Crystal	Space group	Case	Method	Remark	ω$_{max}$(Γ) [cm⁻¹]
VO2At	Cmcm	-	rVV10	without LO-TO splitting	621
FO$_{4}$RuSr	C2/m	on the lattice of CaRuO4F	DFT-PBEsol	without LO-TO splitting	939
CaGe$_{2}$IrRu	I$\bar{4}$m2	-	PET-OMAD-S (machine-learned potential)	without LO-TO splitting	273
IrMgNiZr	F$\bar{4}$3m	-	DFT (LDA)	without LO-TO splitting	322
Cu$_{2}$GeS$_{2}$Te	Imm2	+2% uniaxial strain along [010]	PBEsol+D3(BJ)	without LO-TO splitting	373
Al5N2As3	R3m	on the lattice of Ga5N2As3	DFT-PBEsol	without LO-TO splitting	654
In$_{7}$Zn$_{2}$	P$\bar{3}$1m	on the lattice of In7Pb2	DFT-HSE06	without LO-TO splitting	91
O$_{4}$SbSc	P2/c	-	SevenNet-l3i5+D3(BJ) (machine-learned potential)	without LO-TO splitting	737
AlPSe$_{3}$	C2/m	-	rVV10	without LO-TO splitting	384
CuVO3	Cm	-	DFT-PBEsol	without LO-TO splitting	954
GeHg$_{2}$Te$_{4}$	I$\bar{4}$	-	SevenNet-l3i5 (machine-learned potential)	without LO-TO splitting	208
Cr3Si-type PtV$_{3}$	-	-1.5% uniaxial strain along [110]	MEAM (force field)	without LO-TO splitting	271
B2NAs	R3m	-	GFN1-xTB (tight binding)	without LO-TO splitting	1019
TaTe$_{4}$	P4/mcc	-	PET-OMat-S (machine-learned potential)	without LO-TO splitting	177
GaLa$_{2}$Si	Pmc2$_{1}$	-	DFT-PBEsol	without LO-TO splitting	275
ordered MgS$_{0.25}$Se$_{0.75}$	Pmmm	-	SevenNet-0 (machine-learned potential)	without LO-TO splitting	270
CaPbTe$_{2}$	R$\bar{3}$m	-	DFT-r2SCAN	without LO-TO splitting	175
CuNV$_{3}$	Pm$\bar{3}$m	on the lattice of Co3CuN	DFT-PBEsol	without LO-TO splitting	964
NbPt$_{2}$	Immm	+0.8% biaxial strain in the (001) plane	SOGGA11	without LO-TO splitting	174
AgGa$_{2}$Zr	P4/mmm	-1.5% biaxial strain in the (001) plane	DFT-r2SCAN	without LO-TO splitting	227
L21 Fe$_{2}$GaV	-	-	PET-MAD-S 1.6 (machine-learned potential)	without LO-TO splitting	311
Mg$_{2}$Pb$_{3}$S$_{3}$Se$_{2}$	R$\bar{3}$m	+2% biaxial strain in the (10-10) plane, other dimensions held	DFT-r2SCAN	without LO-TO splitting	293
Al5As4Sb	R3m	-	DFT-r2SCAN	without LO-TO splitting	387
O$_{6}$SrTa$_{2}$	P4/mmm	-	DFT-HSE06	without LO-TO splitting	915